{"formula": "F2NaO2Ru", "sg": "No. 14", "xc": "r²SCAN", "mh* (∥ c) [m_e]": 0.82, "effective mass of holes in the b direction [m_e]": 6.6}
{"formula": "GeK2Li2O4", "sg": "No. 2", "xc": "r²SCAN", "mh* at 11° from [11−1] [m_e]": 2.8, "mh* at 20° from [1−11] [m_e]": 8.0}
{"formula": "KInGe2O6", "sg": "C2/c", "xc": "r²SCAN", "mh* at 12° from [10−1] [m_e]": 4.6, "effective mass of holes in the b direction [m_e]": 9.4, "mh* at 21° from [101] [m_e]": 12}
{"formula": "K2TlAl3F12", "sg": "R-3m", "xc": "r²SCAN", "basal-plane hole effective mass [m_e]": 6.0, "mh* (∥ c) [m_e]": 12}
{"formula": "Ag2GeMnS4", "sg": "No. 33", "xc": "r²SCAN", "effective mass of holes in the b direction [m_e]": 0.73, "mh* (∥ c) [m_e]": 1.6, "a-axis hole effective mass [m_e]": 12}
{"formula": "GaHo4S9Sb", "sg": "No. 41", "xc": "r²SCAN", "a-axis hole effective mass [m_e]": 1.4, "effective mass of holes in the b direction [m_e]": 2.4, "mh* (∥ c) [m_e]": 5.6}
{"formula": "Rb3K4AgF8", "sg": "C2/m", "xc": "r²SCAN", "mh* (∥ c) [m_e]": 22, "effective mass of holes in the b direction [m_e]": 29}
{"formula": "Na5CmO4", "sg": "No. 71", "xc": "r²SCAN", "a-axis hole effective mass [m_e]": 2.6, "effective mass of holes in the b direction [m_e]": 7.5}
{"formula": "Cl5Cs2ITc", "sg": "No. 107", "xc": "r2SCAN+rVV10", "basal-plane hole effective mass [m_e]": 1.7, "mh* (∥ c) [m_e]": 6.3}
{"formula": "C14H26CuO20S2", "sg": "No. 2", "xc": "r2SCAN+rVV10", "a-axis hole effective mass [m_e]": 5.2}
{"formula": "AgO6PuSr2", "sg": "No. 12", "xc": "r²SCAN", "effective mass of holes in the b direction [m_e]": 2.6, "hole band mass in a direction inclined at 2° to [001] [m_e]": 5.5}
{"formula": "Ho3K3NpS8", "sg": "No. 166", "xc": "r2SCAN+rVV10", "basal-plane hole effective mass [m_e]": 6.2}
{"formula": "H2O5S", "sg": "No. 61", "xc": "r2SCAN+rVV10", "effective mass of holes in the b direction [m_e]": 3.6, "a-axis hole effective mass [m_e]": 6.6, "mh* (∥ c) [m_e]": 8.7}
{"formula": "C10H15N9Zn", "sg": "No. 2", "xc": "r2SCAN+rVV10", "mh* at 13° from [1−10] [m_e]": 9.4, "mh* at 7° from [111] [m_e]": 19, "mh* at 7° from [11−1] [m_e]": 30}
{"formula": "β-Li3O4Ta", "xc": "r²SCAN", "valence-band hole effective mass at an angle of 29° to the reciprocal axis c* [m_e]": 3.6, "effective hole mass along a direction 29° from the a axis [m_e]": 4.7, "effective mass of holes in the b direction [m_e]": 5.9}
{"formula": "F6InTa", "sg": "No. 1", "xc": "r²SCAN", "mh* at 10° from [1−10] [m_e]": 1.7, "mh* at 20° from [01−1] [m_e]": 1.7, "mh* at 3° from [111] [m_e]": 2.3}
{"formula": "KPb2MoF8", "sg": "P2/m", "xc": "r2SCAN+U", "mh* at 11° from [101] [m_e]": 6.9, "effective hole mass along a direction 23° from the a axis [m_e]": 20, "effective mass of holes in the b direction [m_e]": 22}
{"formula": "Ca2Cl9Rb3Sr", "sg": "No. 164", "xc": "r2SCAN+rVV10", "basal-plane hole effective mass [m_e]": 2.4, "mh* (∥ c) [m_e]": 2.7}
{"formula": "Cs2Y2US6", "sg": "C2/m", "xc": "r2SCAN+rVV10", "effective mass of holes in the b direction [m_e]": 38}
{"formula": "K3PmPr2Se6", "sg": "No. 12", "xc": "r2SCAN+rVV10", "effective mass of holes in the b direction [m_e]": 0.55, "a-axis hole effective mass [m_e]": 0.55, "effective hole mass along the ab-plane normal [m_e]": 2.6}
{"formula": "Rb2SSe", "sg": "No. 63", "xc": "r2SCAN+rVV10", "a-axis hole effective mass [m_e]": 0.60, "mh* (∥ c) [m_e]": 2.0, "effective mass of holes in the b direction [m_e]": 4.0}
{"formula": "BaO6Ta2", "sg": "No. 51", "xc": "r²SCAN", "effective mass of holes in the b direction [m_e]": 1.3, "mh* (∥ c) [m_e]": 20}
{"formula": "NaO4PtTl", "sg": "No. 74", "xc": "r²SCAN", "effective mass of holes in the b direction [m_e]": 1.5, "mh* (∥ c) [m_e]": 1.6, "a-axis hole effective mass [m_e]": 2.4}
{"formula": "Na2Ni2PaS4", "sg": "No. 12", "xc": "r²SCAN", "effective hole mass along a direction 6° from the a axis [m_e]": 2.0, "effective mass of holes in the b direction [m_e]": 2.1, "valence-band hole effective mass at an angle of 6° to the reciprocal axis c* [m_e]": 12}
{"formula": "Cl2Hg", "sg": "No. 62", "xc": "r2SCAN+rVV10", "effective mass of holes in the b direction [m_e]": 1.2, "mh* (∥ c) [m_e]": 1.4, "a-axis hole effective mass [m_e]": 5.0}
{"formula": "Rb2AsCl3F2", "sg": "P-1", "xc": "r2SCAN+rVV10", "effective hole mass along a direction 7° from the a axis [m_e]": 2.7, "hole mass 7° off the (010) normal [m_e]": 2.9}
{"formula": "CdTe2Zn", "sg": "No. 8", "xc": "r2SCAN+rVV10", "effective mass of holes in the b direction [m_e]": 0.30, "valence-band hole effective mass at an angle of 27° to the reciprocal axis c* [m_e]": 0.59, "effective hole mass along a direction 27° from the a axis [m_e]": 1.1}
{"formula": "Ag2Bi2S3Se", "sg": "No. 44", "xc": "r²SCAN", "a-axis hole effective mass [m_e]": 0.36, "effective mass of holes in the b direction [m_e]": 0.46, "mh* (∥ c) [m_e]": 3.4}
{"formula": "Au2CsRbTe4Zr", "sg": "No. 3", "xc": "r2SCAN+rVV10", "valence-band hole effective mass at an angle of 2° to the reciprocal axis c* [m_e]": 0.47, "effective hole mass along a direction 2° from the a axis [m_e]": 1.2, "effective mass of holes in the b direction [m_e]": 2.5}
{"formula": "Ba3Fe2ZrO8", "sg": "P-3m1", "xc": "r2SCAN+U", "basal-plane hole effective mass [m_e]": 32, "mh* (∥ c) [m_e]": 2.5}
{"formula": "Bi4MgS7", "sg": "Cm", "xc": "r2SCAN+rVV10", "effective mass of holes in the b direction [m_e]": 0.38, "effective hole mass along a direction 3° from the a axis [m_e]": 0.44, "valence-band hole effective mass at an angle of 3° to the reciprocal axis c* [m_e]": 1.9}
{"formula": "BaLaLiS3", "sg": "No. 62", "xc": "r2SCAN+rVV10", "a-axis hole effective mass [m_e]": 1.1, "mh* (∥ c) [m_e]": 1.3, "effective mass of holes in the b direction [m_e]": 1.8}